GaB3N2P2 (space group Pmm2, No. 25) was studied in GFN1-xTB (tight binding), where its volume equals 15 A^3/atom.
Within vdW-DF-cx, wurtzite gallium(III) nitride (input structure: wurtzite (B4)) (remark: doubtful: it includes the strain energy of another functional's geometry) is found to have a relative energy E_rel (reference: P63mc structure) of -256.0 meV atom⁻¹.
LaPd2Ge3 (space group P6/mmm, No. 191) was studied in WC, where its DOS within ~0.2 eV of EF equals 0.408 states/eV per atom.
Within r2SCAN, ZrNbN2 (space group Pmmn, No. 59) is found to have a volume of 11 A^3/atom.
La2YAlO6 (space group P3m1, No. 156) was studied in MACE-MPA-0+D3(BJ) (machine-learned potential), where its ΔEf equals -3.3 eV per atom.
Within RPBE, CoNi3Sn4 (space group R3) is found to have a ΔEf of 0.1 eV per atom.
Mn2SnSi (space group P-6m2, No. 187) was studied in revTPSS (remark: doubtful), where its DOS within ~0.4 eV of EF equals 0.559 states/eV per atom and its spin polarization near EF equals -8.88 %.
InSc3O6 (space group Cm, No. 8) was studied in LAK (remark: doubtful: it includes the strain energy of another functional's geometry), where its ΔEf equals -3.3 eV per atom.
Within PBE0, Mg2TiSiO6 (space group R3, No. 146) (under uniaxial strain of +3% in the [0001] direction) is found to have a calculated lowest direct bandgap of 5.925 eV.
Within PET-OMat-S (machine-learned potential), Fe9Ga2Si (space group I4/mmm) is found to have a ΔEf of -0.2 eV per atom.
Cs2SnPbCl3Br3 (space group Pm, No. 6) (P = 4.5 GPa) was studied in PBE, where its volume equals 32 A^3/atom.
Within AM05, Ga6N5As (space group P3m1, No. 156) is found to have a calculated band gap of 0.0 eV.
Within revTPSS, W4SeTe7 (space group P3m1, No. 156) (under uniaxial strain of -1% in the [1-100] direction) (remark: doubtful) is found to have a conduction-band effective mass of 0.46 m0.
Within PW91, CdZn5S5Te (space group P3m1) (remark: doubtful: it includes the strain energy of another functional's geometry) is found to have a ΔEf of -0.7 eV per atom.
Within r2SCAN, MgFeZn8O10 (space group P1, No. 1) is found to have a net magnetization of 0.2 μ_B/atom.
Within PBEsol, MnFeNi2P2 (space group Pmn21) (+1% biaxial strain in the (001) plane) is found to have a net magnetization of 0.5 μ_B/atom.
Mo2RuCoSi2 (space group Pmmm, No. 47) (-2.4% biaxial strain parallel to (001)) was studied in PBE, where its DOS within ~0.2 eV of EF equals 0.715 states/eV per atom, its strain energy equals 16.08 meV atom⁻¹ and its mean biaxial stress (tension positive) equals -6.960 GPa.
Within PBE+U, Ca5V3O12 (space group P-1, No. 2) is found to have a unit-cell edge length a of 5.449 Å, a b lattice parameter of 5.625 Å and a lattice constant c of 7.751 Å.
CdHg2S3 (space group P3m1) was studied in PBEsol (remark: without LO-TO splitting), where its highest Γ-point phonon frequency equals 284 cm^-1.
Within PET-OMAD-S (machine-learned potential), Cd2Bi (space group P6/mmm, No. 191) is found to have a K0 of 56 GPa.
InGa2AlS6 (space group Cm, No. 8) was studied in PBEsol, where its mean first-shell distance ⟨R⟩ for the S site equals 2.374 Å.
Within PBE, GaAlO3 (space group R3, No. 146) (+2.25% biaxial strain parallel to (0001)) is found to have a unit-cell edge length a of 5.108 Å, a lattice constant c of 13.50 Å, a volumetric mass density of 4.727 g cm⁻³, an average distance from each atom to its closest neighbor of 1.925 Å, a shortest O nearest-neighbour distance of 1.894 Å and a maximum first-shell bond length around oxygen of 2.232 Å.
Within LDA, a two-dimensional crystal of VWSe4 (biaxial in-plane strain ε = +1%) is found to have a work function Φ of 5.6 eV.
B3Al2P5 (space group C2) was studied in PBE, where its volumetric mass density equals 2.679 g cm⁻³, its average distance from each atom to its closest neighbor equals 2.069 Å, its unit-cell edge length a equals 10.81 Å, its b lattice parameter equals 4.957 Å, its lattice constant c equals 7.686 Å and its β (conventional cell) equals 133.4 °.
AlGaPAs (space group P-4m2, No. 115) was studied in PET-OMat-S (machine-learned potential), where its volume equals 22 A^3/atom.
A two-dimensional crystal of YCl (yttrium monochloride) was studied in rSCAN, where its DOS within ~0.2 eV of EF equals 1.765 states/eV per atom.
TaRuAgAl (space group F-43m, No. 216) was studied in PET-OMAD-S (machine-learned potential) (remark: without LO-TO splitting), where its highest Γ-point phonon frequency equals 260 cm^-1.
A two-dimensional crystal of BiSb3Se6 was studied in r2SCAN+rVV10, where its CBM depth below vacuum equals 4.8 eV.
Within SevenNet-0 (machine-learned potential), Rb2MoPAs (space group Immm, No. 71) is found to have a Voigt–Reuss–Hill shear modulus of 22.41 GPa and an aggregate Young's modulus Y (VRH) of 57.75 GPa.
InGaN2 (space group P3m1, No. 156) (under uniaxial strain of -1.5% in the [11-20] direction) was studied in GFN1-xTB (tight binding), where its lowest zone-centre optic mode frequency (negative when imaginary) equals 78.54 cm^-1.
A two-dimensional crystal of GeSn3O4 was studied in HSE06@PBE, where its calculated lowest direct bandgap equals 3.826 eV.
Within r2SCAN+D4, InGaCuO4 (space group R3m, No. 160) (under uniaxial strain of +0.75% in the [11-20] direction) is found to have a DOS within ~0.2 eV of EF of 0.150 states/eV per atom, a spin polarization near EF of -94.44 % and a maximum atom-resolved spin moment of 0.673 μB.